DFT results

When Cu3HfTe4 (Pmc21) (element: Te) is calculated with r²SCAN, with a core hole, the average Te 3d5/2 core-electron binding energy (CEBE) in the core-hole approach is 572.23 eV and the ΔEB of Te 3d5/2 (max − min over sites) is 0.69 eV.